{"compound": "15R-ZnS", "space_group": "R3m", "method": "r2SCAN meta-GGA", "remark": "doubtful: it includes the strain energy of another functional's geometry", "total energy with respect to the P63mc structure (form 1) [meV/atom]": -0.39}
{"compound": "3C-SiC", "space_group": "F-43m", "method": "PET-MAD-S 1.6 (machine-learned potential)", "total energy with respect to the P63mc structure (form 1) [meV/atom]": -4.83}